{"compound": "Ca₄Ag₂Zn", "space_group": "R3̄m, no. 166", "method": "DFT-r2SCAN", "abs. cross section per particle volume (small sphere in water, 400–700 nm) [μm²/μm³]": 49, "abs. cross section per particle volume (small sphere in water, 700–1350 nm) [μm²/μm³]": 4.2}
{"compound": "AlB2-type ErSi₂", "method": "DFT-r2SCAN", "abs. cross section per particle volume (small sphere in water, 400–700 nm) [μm²/μm³]": 12, "abs. cross section per particle volume (small sphere in water, 700–1350 nm) [μm²/μm³]": 3.9}
{"compound": "MoP₄", "space_group": "C2/c, no. 15", "method": "DFT-r2SCAN", "abs. cross section per particle volume (small sphere in water, 400–700 nm) [μm²/μm³]": 6.7, "abs. cross section per particle volume (small sphere in water, 700–1350 nm) [μm²/μm³]": 1.4}
{"compound": "Mo₂Rh₅Pt", "space_group": "Amm2, no. 38", "method": "DFT-r2SCAN", "abs. cross section per particle volume (small sphere in water, 400–700 nm) [μm²/μm³]": 5.4, "abs. cross section per particle volume (small sphere in water, 700–1350 nm) [μm²/μm³]": 2.5}
{"compound": "Sr₂Pt₄CuSn₃", "space_group": "P4̄m2, no. 115", "method": "DFT-r2SCAN", "abs. cross section per particle volume (small sphere in water, 400–700 nm) [μm²/μm³]": 27, "abs. cross section per particle volume (small sphere in water, 700–1350 nm) [μm²/μm³]": 6.2}
{"compound": "ThNiCd", "space_group": "Cmcm", "method": "DFT-r2SCAN", "abs. cross section per particle volume (small sphere in water, 400–700 nm) [μm²/μm³]": 15, "abs. cross section per particle volume (small sphere in water, 700–1350 nm) [μm²/μm³]": 4.3}
{"compound": "D024 ZrPd₃", "method": "DFT-r2SCAN", "abs. cross section per particle volume (small sphere in water, 400–700 nm) [μm²/μm³]": 7.0, "abs. cross section per particle volume (small sphere in water, 700–1350 nm) [μm²/μm³]": 1.9}
{"compound": "LaGa₂", "space_group": "I4₁/amd, no. 141", "method": "DFT-r2SCAN", "abs. cross section per particle volume (small sphere in water, 400–700 nm) [μm²/μm³]": 14, "abs. cross section per particle volume (small sphere in water, 700–1350 nm) [μm²/μm³]": 6.6}
{"compound": "BiGe₅Te₄", "space_group": "I4/mmm, no. 139", "method": "r²SCAN+rVV10", "abs. cross section per particle volume (small sphere in water, 400–700 nm) [μm²/μm³]": 5.3, "abs. cross section per particle volume (small sphere in water, 700–1350 nm) [μm²/μm³]": 1.3}
{"compound": "La₃Mg₃Pd₂Au", "space_group": "P6̄2m, no. 189", "method": "DFT-r2SCAN", "abs. cross section per particle volume (small sphere in water, 400–700 nm) [μm²/μm³]": 24, "abs. cross section per particle volume (small sphere in water, 700–1350 nm) [μm²/μm³]": 5.4}
{"compound": "AgI₂Br₄", "space_group": "P1, no. 1", "method": "r²SCAN+rVV10", "abs. cross section per particle volume (small sphere in water, 400–700 nm) [μm²/μm³]": 8.5, "abs. cross section per particle volume (small sphere in water, 700–1350 nm) [μm²/μm³]": 13}
{"compound": "gamma-TiAl", "space_group": "P4/mmm, no. 123", "method": "DFT-r2SCAN", "abs. cross section per particle volume (small sphere in water, 400–700 nm) [μm²/μm³]": 16, "abs. cross section per particle volume (small sphere in water, 700–1350 nm) [μm²/μm³]": 6.8}
{"compound": "NbPt₁₂Sn₃", "space_group": "P4/mmm, no. 123", "method": "DFT-r2SCAN", "abs. cross section per particle volume (small sphere in water, 400–700 nm) [μm²/μm³]": 8.7, "abs. cross section per particle volume (small sphere in water, 700–1350 nm) [μm²/μm³]": 2.4}
{"compound": "CsTl₅Bi₂", "space_group": "Immm, no. 71", "method": "r²SCAN+rVV10", "abs. cross section per particle volume (small sphere in water, 400–700 nm) [μm²/μm³]": 12, "abs. cross section per particle volume (small sphere in water, 700–1350 nm) [μm²/μm³]": 4.8}
{"compound": "Y₂Sc", "space_group": "R3m, no. 160", "method": "DFT-r2SCAN", "abs. cross section per particle volume (small sphere in water, 400–700 nm) [μm²/μm³]": 20, "abs. cross section per particle volume (small sphere in water, 700–1350 nm) [μm²/μm³]": 5.2}
{"compound": "HfPd5In4", "space_group": "P4/mmm", "method": "DFT-r2SCAN", "abs. cross section per particle volume (small sphere in water, 400–700 nm) [μm²/μm³]": 24, "abs. cross section per particle volume (small sphere in water, 700–1350 nm) [μm²/μm³]": 5.4}